First-principles data

We ran DFT (PBEsol) on BaSrBiTaO6 (Cm, monoclinic) and found that its average high-frequency dielectric constant is 5.587 and its long-wavelength index of refraction (isotropic average) is 2.364.
We ran r2SCAN meta-GGA on LiScPtSi (F-43m, cubic) (biaxially strained by +1% in the (001) plane) and found that its computed Eg is 1.32 eV.
We ran PBEsol+DMFT on Nb6InBi (Pm-3, cubic) and found that its maximum dynamically screened moment of a d shell in the paramagnetic state is 0.169 μ_B, its maximum equal-time d-shell moment is 1.750 μ_B and its mass enhancement factor is 1.135.
We ran PBEsol+DMFT on W5Fe (P4/mmm, tetragonal) and found that its maximum dynamically screened moment of a d shell in the paramagnetic state is 1.781 μ_B and its maximum equal-time d-shell moment is 2.267 μ_B.